DFT (r2SCAN) run on SrCaAg₂Zn₂Si₄ [C222, orthorhombic] finished: density of electronic states g(E) within roughly 0.2 eV on either side of the Fermi level = 0.216 states/eV per atom
DFT (r2SCAN) run on trizinc divanadate (Zn₃V₂O₈) [P1̄, triclinic] (remark: without LO-TO splitting) finished: highest Γ-point phonon frequency = 908 cm-1
DFT (PBEsol) run on ScZn2Al [P4/mmm] finished: bulk modulus B_0 = 88 GPa
SevenNet-0+D3(BJ) (machine-learned potential) run on Na3GaP2O8 [C2/m] finished: bulk modulus B_0 = 89 GPa
WC run on RhSn2 [I4/mcm], +2% biaxial strain in the (001) plane finished: density of electronic states g(E) within roughly 0.2 eV on either side of the Fermi level = 0.406 states/eV per atom
hybrid DFT (HSE06) run on AuRh [P6̄m2, hexagonal] (remark: without LO-TO splitting) finished: highest Γ-point phonon frequency = 172 cm-1
RPA@r2SCAN run on lithium azide (LiN₃) [I4/mcm, tetragonal] finished: ΔE_f = 0.12 eV/atom [experimental value: LiN3 (C2/m): formation enthalpy = 2.6 kcal/mol (298 K)]
DFT (r2SCAN) run on Ba₂SrCd₂ [P3̄m1, trigonal], constrained to the Ba₂SrIn₂ lattice finished: density of electronic states g(E) within roughly 0.2 eV on either side of the Fermi level = 1.137 states/eV per atom, orientationally averaged unscreened plasma frequency = 2.694 eV, basal-plane Drude plasma energy ħω_p = 2.429 eV, ω_p ∥ c = 3.157 eV, bulk resistivity × MFP, directional mean = 23.50 10⁻¹⁶ Ω m², ρ_0λ within the basal plane = 27.10 10⁻¹⁶ Ω m²
hybrid DFT (HSE06) run on Y₂Ag₂Te [P6̄m2, hexagonal], constrained to the Y₂Cu₂Te lattice finished: density of electronic states g(E) within roughly 0.2 eV on either side of the Fermi level = 0.470 states/eV per atom
MACE-MPA-0 (machine-learned potential) run on W₅Nb₃ [Pm, monoclinic] finished: V/N = 17.0 A^3/atom
RS-DDH+SOC run on LaTaO4 [Cmc21] finished: theoretical electronic band gap = 5.36 eV
DFT (LDA) run on RuRh [I41/amd] finished: density of electronic states g(E) within roughly 0.2 eV on either side of the Fermi level = 1.222 states/eV per atom, mean magnitude of the group velocity on the Fermi surface = 4.968 10⁵ m/s
HISS run on HfIrCuAl [F-43m] finished: theoretical electronic band gap = 0.00 eV
r2SCAN+D3(BJ) run on iodine(I) bromide (IBr) [P2₁/c, monoclinic], P = 1 GPa (remark: doubtful: it relaxed to a cell whose proportions differ from the given one's by over 8%; without LO-TO splitting) finished: highest Γ-point phonon frequency = 226 cm-1
EAM (force field) run on Ti₆PdPt [Pm3̄, cubic] finished: isotropic aggregate V_S = 1.933 km s⁻¹, elastic Debye temperature θ_D = 251.8 K
DFT (r2SCAN) run on Hg₃Se₂Te [P3m1, trigonal] finished: lowest zone-centre optic mode frequency (negative when imaginary) = 16.75 cm-1
hybrid DFT (HSE06) run on caesium hexafluoroosmate(V) (CsOsF₆) [R3̄, rhombohedral], uniaxially strained by +1.5% along [11̄00] finished: lowest zone-centre optic mode frequency (negative when imaginary) = 16.95 cm-1
DFT (PBEsol) run on PbSiS₄ [I4̄, tetragonal] finished: elastic stiffness constant C13 = 17.69 GPa, elastic stiffness constant C33 = 30.65 GPa, elastic stiffness constant C44 = 17.04 GPa, ν (Hill average) = 0.248, longitudinal wave speed c_L in a polycrystal = 2.678 km s⁻¹, isotropic aggregate V_S = 1.551 km s⁻¹
rVV10 run on Pt₃VSe₂Te₆ [P3m1, trigonal] (remark: without LO-TO splitting) finished: highest Γ-point phonon frequency = 251 cm-1
DFT (PBEsol) run on Ba₂SrS₃ [Immm, orthorhombic] finished: ΔE_f = -2.16 eV/atom
rVV10 run on Si₂Sb₂TeSe₅ [P1, triclinic] finished: theoretical electronic band gap = 0.33 eV
DFT (LDA) run on YSeI [Pmmn], -1% biaxial strain in the (001) plane (remark: without LO-TO splitting) finished: highest Γ-point phonon frequency = 219 cm-1
DFT (r2SCAN) run on Ta₂GaB [R3m, rhombohedral] finished: lowest zone-centre optic mode frequency (negative when imaginary) = 108.9 cm-1
MACE-MPA-0 (machine-learned potential) run on Na₂MgSiSe₄ [I4̄2m, tetragonal] finished: V/N = 24.1 A^3/atom